ordered W0.5Mo0.5SeTe [P3m1]; AM05; computed band gap: 0.72 eV
ZrTi2VSi2Ge2 [Pmm2], 1 + 1 superlattice; RPBE; computed band gap: 0.00 eV
MoSSe, two-dimensional (2D) nanosheet, parallel bilayer, S-on-Se stacking; r²SCAN; computed band gap: 1.07 eV
PtSSe, two-dimensional (2D) nanosheet, bilayer, 180° twist, Se on top of Se; HSE; computed band gap: 1.32 eV